Simulation summary

Task: estimate the HSE result for a sulfur dopant on an oxygen site in ordered Hf0.5Zr0.5O2 [#4] (ordered alloy, Wyckoff position 2a, neighbors: 2 Zr + 1 Hf + 1 O, mean distance 2.21 Å).
Answer: nearest-neighbour S–O distance, charge state +6 1.55 Å and S off-site displacement, q = +6 1.41 Å

Task: estimate the DD-RSH-CAM result for a sulfur dopant on an oxygen site in hafnium(IV) oxide [#29] (lattice site of multiplicity 4 and Wyckoff letter a, bonded to 3 Hf and 1 O, bond lengths averaging 2.21 Å) (remark: this charge state isn't settled).
Answer: nearest-neighbour S–O distance, charge state +6 1.53 Å and S off-site displacement, q = +6 1.43 Å